First-principles data

Q: What does transition-state theory on HSE06-D3(BJ)//r²SCAN+rVV10 give for tricarbonyl(cycloheptatriene)molybdenum adsorbed on a full inhibitor layer of acetylacetone (enol) (bound by Hacac + NH2* → C5H7O2* + NH3; 3.4 per nm²), less one molecule per cell, on NH$_{2}$/NH-terminated amorphous Si$_{3}$N$_{4}$ (4.3 NH$_{2}$/nm², 4.3 NH/nm²) (slab cell with a surface area of 1.16 nm²) (remark: not checked against measurements; one patch of a glass that a learned potential made; the slab has a lower form; with estimated vibrations)?
A: The molecular desorption activation energy from the local Arrhenius slope at 250 °C is 0.59 eV, the log10 of the rate constant for non-dissociative desorption in s⁻¹ at 150 °C is 10.8, the log10 of the rate constant for non-dissociative desorption in s⁻¹ at 250 °C is 12.2 and the log10 of the rate constant for non-dissociative desorption in s⁻¹ at 350 °C is 13.1.

Q: What does transition-state theory on optB88-vdW//r²SCAN+rVV10 give for bis(ethylcyclopentadienyl)ruthenium adsorbed on a full inhibitor layer of tris(dimethylamino)(methyl)silane (bound by SiMe(NMe2)3 + H* → SiC5H15N2* + C2H7N; 0.7 per nm²) on methylated amorphous SiO$_{2}$ with 2.8 Si-CH$_{3}$/nm² and 1.4 OH/nm² (model of SiOCH) (slab cell with a surface area of 1.45 nm²) (remark: not checked against measurements; one patch of a glass that a learned potential made; the slab may have a lower form; with estimated vibrations)?
A: The molecular desorption activation energy from the local Arrhenius slope at 250 °C is 0.81 eV, the log10 of the rate constant for non-dissociative desorption in s⁻¹ at 150 °C is 8.6, the log10 of the rate constant for non-dissociative desorption in s⁻¹ at 250 °C is 10.5 and the log10 of the rate constant for non-dissociative desorption in s⁻¹ at 350 °C is 11.7.

Task: estimate the transition-state theory on r²SCAN+rVV10 result for butanethiol adsorbed on clean, unfunctionalized surface of amorphous HfO$_{2}$ (slab cell with a surface area of 1.19 nm²) (remark: one patch of a glass that a learned potential made).
Answer: molecular desorption activation energy from the local Arrhenius slope at 250 °C 1.61 eV, log10 of the desorption prefactor of the molecularly adsorbed species in s⁻¹ at 250 °C 18.3, log10 of the rate constant for non-dissociative desorption in s⁻¹ at 150 °C -1.0, log10 of the rate constant for non-dissociative desorption in s⁻¹ at 250 °C 2.7, log10 of the rate constant for non-dissociative desorption in s⁻¹ at 350 °C 5.2 and log10 of the rate constant for non-dissociative desorption in s⁻¹ at 450 °C 7.0

Task: estimate the transition-state theory on optB88-vdW//r²SCAN+rVV10 result for MoCl5 adsorbed on a full inhibitor layer of butyl(dimethylamino)dimethylsilane (bound by SiMe2(nBu)(NMe2) + H* → SiC6H15* + C2H7N; 2.7 per nm²) on amorphous Al$_{2}$O$_{3}$ surface with an OH density of 7.2 nm⁻² (slab cell with a surface area of 1.11 nm²) (remark: not checked against measurements; one patch of a glass that a learned potential made; the slab has a lower form; with estimated vibrations).
Answer: molecular desorption activation energy from the local Arrhenius slope at 400 °C 0.68 eV, log10 of the rate constant for non-dissociative desorption in s⁻¹ at 250 °C 9.9, log10 of the rate constant for non-dissociative desorption in s⁻¹ at 400 °C 11.4 and log10 of the rate constant for non-dissociative desorption in s⁻¹ at 550 °C 12.3